First-principles data

[r²SCAN] Hf2AlN MAX phase: shear modulus = 121 GPa, Young's modulus E = 291 GPa
[r²SCAN] TiPd5Hg2 [No. 71]: shear modulus = 58 GPa, Young's modulus E = 154 GPa
[r2SCAN+rVV10] In4Te2S [No. 10]: shear modulus = 16 GPa, Young's modulus E = 41 GPa
[r²SCAN] Ru4AlSi3 [Im-3m]: shear modulus = 128 GPa, Young's modulus E = 332 GPa
[r²SCAN] MgCN2 [R-3m]: shear modulus = 31 GPa, Young's modulus E = 85 GPa
[r²SCAN] GaAl(BO3)2 [No. 13]: shear modulus = 98 GPa, Young's modulus E = 248 GPa
[r2SCAN+rVV10] Bi2HfO4S [No. 123]: shear modulus = 50 GPa, Young's modulus E = 134 GPa
[r²SCAN] Y2MgHfO6 [No. 14]: shear modulus = 83 GPa, Young's modulus E = 213 GPa
[r²SCAN] LiV2O4 [No. 227]: shear modulus = 68 GPa, Young's modulus E = 178 GPa
[r²SCAN] Ta2MoCN2 [No. 38]: shear modulus = 250 GPa, Young's modulus E = 609 GPa
[r²SCAN] CaAg4Al8Si [P4mm]: shear modulus = 36 GPa, Young's modulus E = 94 GPa
[r²SCAN] Nb3Be2Si2 [No. 71]: shear modulus = 136 GPa, Young's modulus E = 329 GPa
[r²SCAN] ThPt2B2C [No. 139]: shear modulus = 101 GPa, Young's modulus E = 264 GPa
[r²SCAN] PtAl4 [No. 12]: shear modulus = 71 GPa, Young's modulus E = 177 GPa
[r2SCAN+rVV10] CaPbSe2 [No. 166]: shear modulus = 32 GPa, Young's modulus E = 80 GPa
[r²SCAN] Ti4N5 [No. 87]: shear modulus = 169 GPa, Young's modulus E = 409 GPa
[r²SCAN] Y2Zr2O7 [Ama2]: shear modulus = 91 GPa, Young's modulus E = 231 GPa
[r²SCAN] ordered Mg0.2Cd0.8Cu [No. 123]: shear modulus = 33 GPa, Young's modulus E = 89 GPa
[r²SCAN] Sc2SiBSe [P-6m2]: shear modulus = 89 GPa, Young's modulus E = 215 GPa
[r²SCAN] Pd3Zn4 [Immm]: shear modulus = 48 GPa, Young's modulus E = 131 GPa
[r²SCAN] Li2SiO3 (lithium metasilicate) [No. 36]: shear modulus = 55 GPa, Young's modulus E = 135 GPa
[r2SCAN+U] Ag3Cu8AuO6 [No. 12]: shear modulus = 5 GPa, Young's modulus E = 15 GPa
[r²SCAN] Co3BO6 [No. 62]: shear modulus = 127 GPa, Young's modulus E = 322 GPa
[r²SCAN] Ba3CaAlO4(AsO4) [Pc]: shear modulus = 38 GPa, Young's modulus E = 97 GPa